{"formula": "dissociative electron ionisation of an isolated La(OH)₂ molecule into La(OH)⁺, neutral OH and 2 outgoing electrons", "xc": "ωB97M-V//ωB97X-D3(BJ)", "remark": "not checked against measurements", "thermodynamic threshold energy at 0 K [eV]": 10.46}
{"formula": "vitreous Si₃N₄", "case": "one Ne atom, in a ring of 5 Si and 5 N atoms at the bottleneck of a single cell, with a closest contact of 2.08 Å (Ne–Si), centered 1.28 Å from the nearest atom in the unperturbed amorphous structure", "xc": "r²SCAN+rVV10", "remark": "a learned potential made the glass; bonds of the glass change", "diffusion jump length λ [angstrom]": 4.8, "maximum displacement of any glass atom between the initial and final states of the hop [angstrom]": 0.3, "saddle-point energy of that single hop relative to its higher-energy endpoint (lower-precision settings) [eV]": 2.57, "single-jump Ea from the more stable side (coarser settings) [eV]": 3.28}
{"formula": "reduced-density amorphous InGaZnO₄ (ρ = 5.24 g cm⁻³)", "case": "Ga atom (bonded to 5 O; 2.68 Å from the defect) at an O vacancy (charge +2; the missing O was bonded to 2 Ga and 1 Zn; nearest metals Zn at 2.3 Å, Ga at 2.5 Å, Ga at 2.7 Å, In at 3.3 Å and Ga at 3.8 Å)", "xc": "HSE06 on r²SCAN geometries", "remark": "such values missed their lab check; a learned potential made the glass; includes a lasting rearrangement of the glass", "C_Q(⁷¹Ga) [MHz]": 25.8}
{"formula": "near-interfacial V_O defect with one N atom added, a-Al₂O₃ on a-InGaZn₄O₇", "case": "at a depth of 2.2 Å in amorphous InGaZn₄O₇ from interface 1", "xc": "hybrid DFT (HSE06)", "remark": "one site in one model", "total spin magnetic moment (q = +1) [Bohr magnetons]": 2, "d(N–Zn), shortest bond of the N atom, q = +1 [angstrom]": 2.013, "IAO charge on the nitrogen atom (q = +1) [e]": -0.89, "maximum on-site spin moment from Hirshfeld partitioning, on N, charge state +1 [Bohr magnetons]": 1.40}
{"formula": "homogeneous gas reaction in which MoI₄ and Al(CH₃)₂Cl swap ligands to yield MoClI₃ and Al(CH₃)₂I", "xc": "ωB97X-D3(BJ)", "change in entropy from reactants to products at 298 K and 1 bar [J/(mol K)]": 17.1, "change in zero-point energy on reaction [kJ/mol]": 0.2}
{"formula": "Si(111) with a monolayer of H (one on each outermost Si atom)", "case": "etch step (*Si)GeH2(OH) + H2O(g) → *SiH + GeH2(OH)2(g) (H2O breaking the last Ge-Si back bond), in-plane cell area of 1.15 nm²", "xc": "r²SCAN+rVV10", "remark": "its k-points omit Γ, so the gap may be too wide; the reference surface relaxed to a lower form", "lowest unoccupied energy level of the slab relative to vacuum after the reaction step and removal of any gaseous product [eV]": -3.62}
{"formula": "combined attack of HF and H₃O⁺ in water that cleaves the Ti–N bond of the oxidized titanium nitride surface model Ti(OH)₃-NHTi(OH)₃", "case": "3 additional explicit water molecules, 1 M preassociated etchant, incoming ligand binds to the metal first", "xc": "r²SCAN-D4/SMD//B3LYP-D4", "remark": "this method missed its lab check; includes the metal's uptake of water; the metal may hold too few waters; forms with a further bridge, which can be much lower, were left out", "reactant-complex free energy at 25 °C, referenced to the free reactants [kJ/mol]": -57.1, "Gibbs free energy of the first transition state (Ti-F bond formation) relative to the separated reactants at 25 °C [kJ/mol]": -42.7, "G(intermediate) − G(separated reactants) at 25 °C (bond intact, new non-aqua ligand on the metal) [kJ/mol]": -83.5, "G(TS2) − G(separated reactants) for the Ti–N bond-breaking step at 25 °C [kJ/mol]": -68.5, "relative Gibbs energy of the post-reaction complex (25 °C, separated reactants as zero) [kJ/mol]": -148.7}
{"formula": "Ag at the (10-12)[1-210] symmetric tilt grain boundary in hcp Ru", "case": "substituting for Ru, 1.46 solute atoms per nm²", "xc": "r²SCAN + Landauer transport", "remark": "this method missed its lab check on pure metals' clean boundaries; may not be converged", "solute contribution to the specific grain boundary resistance [fΩ m²]": 0.006, "area-normalized resistance [fΩ m²]": 0.551, "electron reflection coefficient R (mean) [%]": 49.0, "Landauer conductance per unit area [×10¹⁵ S/m²]": 0.8895}
{"formula": "In-Ga-Zn oxide (amorphous, 1:1:4 metal atomic ratio)", "case": "mean spectrum of 8 random O atoms, quenched structure 2, no defects, broadening of 1 eV, energy axis shifted so the ZnO peak matches experiment", "xc": "LAK with a full core hole on r²SCAN geometries", "remark": "such values missed their lab check; a learned potential made the glass", "onset energy of the oxygen K-edge NEXAFS spectrum at the 0.25 Mb level [eV]": 532.09, "center of mass of the O K-edge XAS spectrum between 528 and 548 eV [eV]": 538.49, "photon energy hν of the single maximum in the O K-edge photoabsorption cross-section [eV]": 534.4}
{"formula": "alpha-Al2O3", "sg": "R-3c", "case": "interstitial Al, charge +2, spin 1/2, about C3 symmetry, nucleus: O with 4 Al at 1.83 to 2.01 Å, 2.29 Å from the atom with the most spin, mean of 3 alike", "xc": "r²SCAN on HSE06 geometries", "remark": "this charge is never the stable one; in a test radical the isotropic part was over 25% off the all-electron value", "a_iso(¹⁷O) [MHz]": -184, "anisotropic ¹⁷O hyperfine coupling constant b (A∥ = a + 2b) [MHz]": -16.8}
{"formula": "In-Ga-Zn oxide (amorphous, 2:1:3 metal atomic ratio)", "case": "O atom (bonded to 2 In and 2 Zn; 2.90 Å from the defect) at interstitial H (charge +1; as a hydroxyl; nearest metals Zn at 2.3 Å, In at 2.3 Å, Zn at 2.4 Å, Ga at 2.7 Å and Zn at 3.0 Å)", "xc": "DFT (r2SCAN)", "remark": "not checked against measurements; a learned potential made the glass; without the cell's charged background, about 0.2 eV higher per unit of positive charge; with the core hole its sign may differ", "initial-state O 1s binding energy relative to the average for oxygen in the defect-free film [eV]": 0.13, "initial-state chemical shift of the O 1s XPS binding energy from the same atom's defect-free value [eV]": 0.17}
{"formula": "clean Co(0001) surface", "case": "reaction Mo(C6H6)2 → Mo(C6H6)* + C6H6*, supercell area of 0.84 nm²", "xc": "r²SCAN+rVV10", "remark": "this method missed its lab check on barriers; a higher saddle may lie on the way; crowded by its periodic images; the adsorbed molecule has a nearly broken bond; the saddle covers only part of the step", "activation energy from the adsorbed state [eV]": 0.72}
{"formula": "gas-phase dissociative electron attachment e⁻ + BBr3(NCMe) → BBr3⁻ + MeCN", "case": "NCMe: acetonitrile", "xc": "PBE0-D3(BJ)//ωB97X-D3(BJ)", "remark": "not checked against measurements", "thermodynamic threshold energy at 0 K [eV]": -0.41}
{"formula": "an extra Ru atom in organosilicate glass (SiCOH) with CH2 as a quarter of its bridges", "case": "charge +3, mean over cells' lowest sites", "xc": "DFT (r2SCAN)", "remark": "the glass is a bond-switching model; an electronic state is unsure", "QB(Ru) [e]": 1.30, "total magnetic moment [Bohr magnetons]": 2.3}
{"formula": "gaseous CrH⁺", "case": "quintet, cation of: chromium monohydride", "xc": "ωB97X-D3(BJ)", "q_Hirshfeld(Cr) [e]": 1.08, "q_Hirshfeld(H) [e]": -0.08, "Hirshfeld spin on Cr": 4.11, "Hirshfeld spin on H": -0.11}
{"formula": "α-cristobalite SiO₂(101) slab with single (Q3) silanols at a coverage of 4.9 nm⁻²", "case": "Hf atom (in C2H8HfInO3; bonded to 3 O, and to 2 O of the surface) of the adsorbed product of the step Hf-O-H* + InMe3 → Hf-O-InMe2* + CH4 (earlier: HfCl4 binds at O-H and loses Cl as HCl, then H2O replaces the grafted group's Cl with OH, releasing HCl (three times)), adsorption density 0.61 nm⁻²", "xc": "PBEsol ΔSCF on r²SCAN+rVV10 geometries", "remark": "not checked against measurements; the product may have lower forms; less sure for a transition metal in a compound", "hafnium 4f7/2 core-electron binding energy shift (ΔCEBE) from Hf bonded to 4 Cl in gaseous HfCl₄ [eV]": -1.76}
{"formula": "Mn-substituted polar orthorhombic Hf₀.₅Zr₀.₅O₂ with Mn on 9.38% of cation sites and 4.69% of the O sites vacant to compensate it", "case": "mechanically free, single Zr₁₅Hf₁₄Mn₃O₆₁ SQS, monodomain, long axis as 1, polarization as 3, sign of P taken from the fluorite reference", "xc": "DFT (r2SCAN)", "remark": "not checked against measurements", "elastic constant C11 [GPa]": 317, "elastic constant C22 [GPa]": 358, "elastic constant C33 [GPa]": 358, "elastic constant C23 [GPa]": 122, "elastic constant C13 [GPa]": 104, "elastic constant C12 [GPa]": 130}
{"formula": "antiparallel bilayer of SnS2 on GaSe sliding from AbbA BaC to AbbA CbA stacking", "case": "site letters run upward, cations lowercase and anions uppercase, layers constrained to equal in-plane lattice constants", "xc": "optB86b-vdW", "remark": "not checked against measurements; sensitive to the choice of valence shells", "interlayer binding energy (in AbbA CbA stacking) [meV/Å²]": 19.63, "sliding barrier (out of AbbA CbA stacking) [meV per unit cell]": 18.94, "sliding barrier per area (out of AbbA CbA stacking) [meV/Å²]": 1.579, "sliding barrier (out of AbbA BaC stacking) [meV per unit cell]": 14.99, "peak interlayer shear stress (out of AbbA CbA stacking) [MPa]": 365}
{"formula": "gas-phase dissociative electron attachment e⁻ + ZrCl4(SMe2) → ZrCl3(SMe2)⁻ + Cl", "xc": "ωB97M-V//ωB97X-D3(BJ)", "remark": "not checked against measurements; a ground state's spin is unsure", "thermodynamic threshold energy at 0 K [eV]": 3.74}
{"formula": "free-standing (101) slab of tetragonal (P42/nmc) ZrO₂ with 5 cation layers", "case": "(a, b, c) = (3.6, 3.6, 5.2) Å for indexing, 2:1 F-for-O exchange on both faces, 4 O replaced per face per 45 Å² cell", "xc": "r²SCAN+rVV10", "remark": "not checked against measurements; it may have no barrier to the lower form; only metastable", "interlayer spacing between cation layers 1 and 2 (numbered from the surface, averaged over both faces) [angstrom]": 3.236, "interlayer spacing between cation layers 2 and 3 (numbered from the surface, averaged over both faces) [angstrom]": 3.008}
{"formula": "Be and Sn co-doped wurtzite GaN (12.5% and 12.5% of cation sites, respectively)", "case": "zero stress, one Ga₃₆Be₆Sn₆N₄₈ special quasirandom structure (SQS)", "xc": "r²SCAN+rVV10", "volume per cation [Å^3]": 22.56, "c/a ratio": 1.624, "average internal parameter u": 0.3776}
{"formula": "Re-doped 2H-MoSe₂ (P63/mmc, 12.5% of Mo sites substituted, 2.0×10²¹ cm⁻³)", "case": "layered bulk, neutral dopants in a periodic supercell, undoped r2SCAN+rVV10 lattice parameters, without SOC", "xc": "LAK on r²SCAN+rVV10 geometries", "remark": "the same calculation in HSE06 missed its lab check; the sampled k-points may miss some valleys", "optical mass m_opt with the donors replaced by host atoms and jellium at the same free-electron count [m_e]": 0.786, "unscreened plasma frequency of the undoped host with the same number of electrons in a jellium background [eV]": 1.88}
{"formula": "clean anatase TiO₂(101)", "case": "reaction Ti* + 4 Hhfac(g) → Ti vacancy holding 4 H + Ti(hfac)4(g) at a top Ti atom (originally bonded to 5 O), cell area 1.55 nm²", "xc": "HSE06-D3(BJ)//r²SCAN+rVV10", "remark": "r2SCAN+rVV10 missed its lab check on which materials etch", "overall reaction energy, normalised to the number of atoms removed [eV]": -0.72}
{"formula": "hydroxylated w-ZnO(0001) with a bridging OH density of 5.6 nm⁻²", "case": "band of the skeletal bend at Mo bonded to Cl and four O (mixed with the Zn-O stretch of OH bonded to Mo and Zn; the lower in wavenumber of 2 such; one mode per cell) at the reacting site after the step O-H* + MoO2Cl2 → O-MoO2Cl* + HCl, simulation cell of 1.1 nm²", "xc": "DFT-PBEsol", "remark": "not checked against measurements; the slab has an unscreened polarization field; the product may have lower forms", "IR intensity per cell from the dynamic dipole normal to the surface [km/mol]": 4.1}
{"formula": "In-Ga-Zn oxide (amorphous, 4:1:1 metal atomic ratio)", "case": "O atom (bonded to 4 In; 3.64 Å from the defect) at interstitial H (charge -1; as H on metal; nearest metals Zn at 1.7 Å, In at 2.3 Å, In at 2.4 Å, In at 2.5 Å and In at 3.0 Å)", "xc": "DFT (r2SCAN)", "remark": "such values missed their lab check; a learned potential made the glass; usually not the lowest form at this charge; includes a lasting rearrangement of the glass", "¹⁷O quadrupole coupling C_Q (eQV_zz/h) [MHz]": 3.14, "ηQ": 0.84}
{"formula": "a regular Ga-O bond near the interface of amorphous SiO2 on β-Ga2O3(010)", "case": "1.5 Å into the β-Ga2O3 from interface 1, total charge 0, reaction: Ga-O + H2 → Ga-H + H-O", "xc": "RPBE + transition-state theory with a kT/h prefactor", "remark": "one path at one site in one model; not checked against measurements", "log10 kf (kf in s⁻¹, ZPE-corrected) at 125 °C": -2.0, "log10 kf (kf in s⁻¹, ZPE-corrected) at 400 °C": 4.3, "log10 of the ZPE-corrected reverse rate constant in s⁻¹ at 125 °C": 2.7, "log10 of the ZPE-corrected reverse rate constant in s⁻¹ at 400 °C": 7.1}
{"formula": "gaseous B(O)Me", "case": "name: methyloxoboron", "xc": "ωB97M-V//ωB97X-D3(BJ)", "O(2p) character of the hole left by vertical ionisation [%]": 75, "B(2p) character of the hole left by vertical ionisation [%]": 15, "H(1s) character of the hole left by vertical ionisation [%]": 4, "rms radius of the orbital vacated by ionization without geometry relaxation [angstrom]": 1.2}
{"formula": "overall reaction Ni(CH₂CHCH₂)₂(g) + (2/3) Si₃H₈(g) = NiSi₂(s) + 3 C₂H₂(g) + (14/3) H₂(g)", "xc": "ωB97M(2) with measured sublimation enthalpies and rev-vdW-DF2's formation energy of the solid", "remark": "the same calculation in ωB97M-V missed its lab check", "reaction enthalpy ΔH at T = 298 K [eV]": 4.79}
{"formula": "Zr-doped β-Ga₂O₃ (C2/m, 8.33% of Ga sites substituted, 3.2×10²¹ cm⁻³)", "case": "periodic neutral impurity centers, 6 O in the first coordination shell, pristine r2SCAN lattice vectors, non-SOC calculation", "xc": "HSE06 on r²SCAN geometries", "remark": "not checked against measurements", "Fermi level relative to the conduction band minimum of the undoped host at the same electron concentration with a jellium background [eV]": 2.039}
{"formula": "bare (100)-oriented Ge substrate with p(2×2)-ordered buckled dimers vs. an a-SiO₂ substrate with 4.1 surface OH groups/nm²", "case": "initial uptake of SiH4 with no inhibitor, under 10 Pa of precursor", "xc": "transition-state theory on r²SCAN+rVV10 (no better than guessing on published processes)", "remark": "this method missed its lab check on sticking probabilities; first steps on ideal surfaces, not a film's selectivity; one patch of a glass that a learned potential made; the slab has a lower form; this approach missed its lab check on selectivity", "Δlog₁₀(uptake rate) at 400 °C (bare Ge minus SiO₂)": 7.6}
{"formula": "gaseous SnH2Et", "case": "name: ethyldihydridotin", "xc": "B2GP-PLYP-D3(BJ)//ωB97X-D3(BJ)", "remark": "not checked against measurements", "vertical ionization energy [eV]": 7.72, "IP_ad [eV]": 6.95, "E(neutral) − E(anion) with both at the neutral equilibrium geometry [eV]": 1.11, "adiabatic EA [eV]": 1.71, "first VDE of the corresponding monoanion [eV]": 2.12}
{"formula": "F interstitial in the (131) twin boundary of TiSi₂ with the C54 structure", "case": "most stable interstitial site, one solute atom per 0.73 nm², with a the shortest axis and c the longest", "xc": "DFT (r2SCAN)", "remark": "not checked against measurements", "segregation energy, E_seg, with the solute at an interstitial site in bulk TiSi₂ as reference (negative for attraction) [eV]": -1.00}